First-principles data

| Crystal | Symmetry | Method | Formation enthalpy [eV atom⁻¹] | observed |
|---|---|---|---|---|
| HfPtGe | Pnma | DFT (r2SCAN) | -0.96 | - |
| Fe$_2$Ni$_5$Ga | Fmmm | DFT (r2SCAN) | -0.17 | - |
| Rb2InGe4As7 | Cm | DFT (r2SCAN) | -0.27 | - |
| Tl$_2$SeBr$_4$Cl$_2$ | I4/mmm | HSEsol | -0.56 | - |
| Sr$_2$Al$_2$SiO$_7$ | Cmm2 | DFT (r2SCAN) | -3.31 | Sr2Al2SiO7 (P-421m): formation enthalpy -941.83 kcal/mol (298 K) |
| Li$_5$Cu(PO$_4$)$_2$ | Pm | hybrid DFT (HSE06) | -2.30 | - |
| Na$_6$FeO$_4$ | Cmc2$_1$ | r²SCAN+U | -1.43 | - |
| BaPd$_3$As | Imma | DFT (r2SCAN) | -0.72 | - |